First-principles data

- Co6Pd in C2/m, monoclinic: MACE-MPA-0 (machine-learned potential) formation energy from the elements 0.05 eV atom⁻¹
- Mg2Zn3Te5 in Imm2, orthorhombic: PBEsol formation energy from the elements -0.55 eV atom⁻¹